{"compound": "scandium tellurate (Sc2TeO6)", "space_group": "P42/mnm, no. 136", "method": "DFT-r2SCAN", "ΔHf [eV/atom]": -2.69}